r2SCAN meta-GGA run on B in place of Si at the WSi2(110) (tetragonal) / TiN(111) (N-terminated) coincidence interface, Γ = 1/0.71 atoms/nm², 4:9 interface supercell, twisted by 0.2°, TiN lattice strained 1.2% and 0.4% (remark: not checked against measurements; an idealized interface, with no sites tried inside the TiN; the fracture surfaces are metastable) finished: surface segregation energy from a substitutional site in bulk WSi2 to the TiN fracture surface (negative if favorable) = -1.87 eV